{"formula": "Rb2CuCl5", "sg": "I4mm", "xc": "r2SCAN with spin–orbit coupling", "spin-orbit-induced spin splitting in the valence band [meV]": 4, "spin-splitting parameter α of the valence band [eV Å]": 0.05, "conduction-band spin splitting [meV]": 2}
{"formula": "DyCr2Ge2", "sg": "I4/mmm", "xc": "r2SCAN meta-GGA", "unscreened free-carrier plasma energy ħω_p [eV]": 3.18, "minimum Drude plasma frequency over polarization directions [eV]": 2.77, "lowest plasmon frequency [eV]": 16.54, "percentage of solar radiation absorbed by an opaque slab [%]": 52, "visible light transmission (VLT) through a 10 nm film [%]": 23, "bandwidth of hyperbolic dispersion [eV]": 0.00}